Calculated properties

Task: estimate the rev-vdW-DF2 result for solid Hf(C8H16NO)4 (C8H16NO has SMILES CC(C)N=C([O-])C(C)(C)C) (molecular crystal, space group Cc, 2 formula units per primitive cell, hypothetical packing copied from the Zr analogue) (remark: this method missed its lab check on differences between like compounds; melting and decomposition are ignored; this method overstates metal-organics' vapor pressures, on average over tenfold; this functional's sublimation energies depend on the pseudopotentials).
Answer: vapour pressure at 25 °C expressed as log₁₀(p/Pa) -9.7, vapour pressure at 200 °C expressed as log₁₀(p/Pa) 0.5, vapour pressure at 250 °C expressed as log₁₀(p/Pa) 2.2, vapour pressure at 300 °C expressed as log₁₀(p/Pa) 3.5 and sublimation temperature at 1 Torr vapor pressure 522 K

Task: estimate the r2SCAN+rVV10//rev-vdW-DF2 result for solid Ga2(C5H10N)2(Me)4 (C5H10N has SMILES [NH-]C1CCCC1) (molecular crystal, space group P21, hypothetical packing copied from the Al analogue) (remark: the same calculation in rev-vdW-DF2 missed its lab check on differences between like compounds; melting and decomposition are ignored).
Answer: vapour pressure at 25 °C expressed as log₁₀(p/Pa) -3.2, vapour pressure at 75 °C expressed as log₁₀(p/Pa) -0.2, vapour pressure at 125 °C expressed as log₁₀(p/Pa) 2.1, vapour pressure at 175 °C expressed as log₁₀(p/Pa) 3.8 and sublimation temperature at 1 Torr vapor pressure 399 K

Q: What does r2SCAN+rVV10//rev-vdW-DF2 give for solid Ti(C5H4tBu)(C5H7N2)Cl2 (C5H7N2 has SMILES Cc1cc(C)[n-]n1) (molecular crystal, space group P-1, 2 formula units per primitive cell) (remark: the same calculation in rev-vdW-DF2 missed its lab check on differences between like compounds; melting and decomposition are ignored)?
A: The vapour pressure at 25 °C expressed as log₁₀(p/Pa) is -4.8, the vapour pressure at 100 °C expressed as log₁₀(p/Pa) is -0.3, the vapour pressure at 150 °C expressed as log₁₀(p/Pa) is 1.9, the vapour pressure at 200 °C expressed as log₁₀(p/Pa) is 3.5 and the sublimation temperature at 1 Torr vapor pressure is 431 K.

Task: estimate the PBE0-D4//rev-vdW-DF2 result for solid Mn(C14H23)2 (C14H23 has SMILES CC(C)c1cc(C(C)C)c(C(C)C)[cH-]1) (molecular crystal, space group P-1, 1 formula unit per primitive cell) (remark: the same calculation in rev-vdW-DF2 missed its lab check on differences between like compounds; melting and decomposition are ignored; this method overstates metal-organics' vapor pressures, on average over tenfold).
Answer: vapour pressure at 25 °C expressed as log₁₀(p/Pa) -1.8, vapour pressure at 150 °C expressed as log₁₀(p/Pa) 4.1, vapour pressure at 200 °C expressed as log₁₀(p/Pa) 5.5, vapour pressure at 250 °C expressed as log₁₀(p/Pa) 6.7 and sublimation temperature at 1 Torr vapor pressure 372 K